When the (11-23) surface of MoO3 [R3c] is calculated with r2SCAN+U (remark: may be polar), the surface energy is 0.8 J/m2.
When the (010) surface plane of KHgF3 [Pnma] is calculated with DFT-r2SCAN, the surface energy is 0.3 J/m2.
We ran the study of a defect (r2SCAN+rVV10, against HSE06's band edges) on the point defect H_i in germanium diarsenide [Pbam] and found that its defect formation energy at mid-gap under the most favorable growth conditions is 1.62 eV.
When Zn15Pb2Ge13Si2As32 [P-4] is calculated with DFT-HSE06, the total magnetic moment per atom is 0.0 Bohr magnetons per atom.
When the (10-11) surface plane of Ga15PbSnSb15 [R3m] is calculated with r2SCAN+rVV10, the surface energy is 0.7 J/m2.
When CsZr9Se12 [P-62m] is calculated with DFT-r2SCAN, the G is 18 GPa and the modulus of elasticity is 48 GPa.
We ran r2SCAN+U+rVV10 on Tl16La16RhTi14VO64 [P4mm] and found that its calculated band-gap energy is 1.2 eV.
We ran r2SCAN+rVV10 on Ni24Ge7S6 [P1] (remark: the magnetic order is undecided) and found that its maximum atomic magnetic moment μ_max is 0.29 Bohr magnetons, its Js is 0.04 T, its magnitude of the spin polarization at the Fermi level is 7 % and its energy gain of the FM state over the most stable alternative spin configuration is 0.0 meV per magnetic atom.
When Al5Si4C4N5 [P3m1] is calculated with G0W0 with the Bethe-Salpeter equation (from r2SCAN) (remark: estimated for the indirect exciton, with the direct one at 2.55 eV), the calculated G0W0+BSE optical gap is 1.33 eV.
When SrBi2O6 [P-31m] is calculated with the study of doping limits (r2SCAN, against HSE06's band edges), the p-type dopability limit above the valence band edge is 1.93 eV and the n-type doping limit below the conduction band minimum is -1.12 eV.
When the (100) surface plane of Rh5IrSe8 [P2/m] (slab: large) is calculated with RPBE, the ΔE_H (RPBE) is -0.25 eV, the ΔE_S (RPBE) is -0.74 eV and the RPBE adsorption energy of H relative to that of S is 0.49 eV.
We ran DFT-r2SCAN on the (10-1) surface plane of HfTi2Ni2 [C2/m] (treated as non-magnetic) and found that its work function φ is 3.4 eV.
We ran DFT-PBEsol on CoNiGaGe2 [P3m1] and found that its density is 8.11 g/cc, its formation energy ΔEcp relative to the most competing phases is 66 meV/atom and its N(EF) is 0.37 per eV per atom.
We ran DFT-HSE06 on CaGe4O9 [C2] and found that its calculated band-gap energy is 5.1 eV.
When SrAl2Te2SeS [R3m] is calculated with DFT-HSE06, the calculated direct gap Eg^dir is 2.54 eV and the calculated band gap in the presence of spin-orbit coupling is 2.38 eV.
When the point defect H_i in Zn2AuAlTe4 [I-42m] is calculated with the study of a defect (r2SCAN, against HSE06's band edges), the defect formation energy at mid-gap under the most favorable growth conditions is 1.91 eV.
We ran DFT-r2SCAN on Sr2CaSbBO3 [P63/m] and found that its B0 is 58 GPa.
We ran a learned potential, on a structure that the potential relaxed and DFT didn't on VFeB6 [Cm] and found that its mean atomic volume of the structure optimised with a machine-learned potential and not with DFT is 7.47 Å^3/atom, its formation energy from a machine-learning potential on its own relaxed structure without DFT relaxation is -0.227 eV/atom and its energy relative to competing phases from a machine-learning potential, on a geometry optimized with the potential but not with DFT is 120 meV/atom.
When PbLa2ZrO7 [Imma] is calculated with DFT-r2SCAN, the total magnetic moment per atom is 0.0 Bohr magnetons per atom.
When interstitial H in NbCoSn [F-43m] is calculated with DFT-r2SCAN (remark: in a cell of 12 atoms, may include the filling of a band), the H–host binding energy for a single guest atom is -1.03 eV.
When BaLaTi2N4 [P4/nmm] is calculated with DFT-r2SCAN, the formation energy is -1.6 eV/atom.
We ran DFT-r2SCAN on W4O11 [P2/c] and found that its mean atomic volume is 14 Å^3/atom.
When the (100) surface plane of antiperovskite Ni3ZnN is calculated with RPBE, the RPBE Ead(NH3) is -0.63 eV.
We ran RPA, on RPBE's structures on the (0001) surface plane of Pt3CuAg2 [R-3m] and found that its E_ads^RPA(OH) is 0.73 eV, its ΔE_O* (RPA) is 1.19 eV and its RPA relative adsorption energy Ead(O) − Ead(OH) is 0.46 eV.